Simulation summary

hybrid DFT (HSE06) gives rhombohedral ClLi3Nb2S4 (space group No. 166) a calculated VBM–CBM gap of 1.4 eV. r²SCAN+U predicts that monoclinic CrCsF7Fe (space group No. 4) has a density of 4.13 g/cm³ and a signed distance to the hull of all other phases (positive above) of 11 meV per atom. DFT (r2SCAN) predicts that Pd3Ge (space group Cmcm) has an average volume per atom of 15 Å³/atom. DFT (r2SCAN) predicts that monoclinic Cr2O8TaW (space group No. 3) has a bulk modulus B of 214 GPa, an elastic shear modulus of 97 GPa and a Young's modulus of elasticity of 254 GPa.